Computed values

substitutional Si_(1−x)Zn_x (Fd-3m, x = 3.12%, [Zn] = 1.5×10²¹ cm⁻³), periodic array of neutral dopants, at the undoped r2SCAN lattice, site symmetry -43m | r²SCAN (remark: not checked against measurements; the moment in the relaxation may come from a coarse k-mesh) | total magnetic moment per dopant: 0.87 μB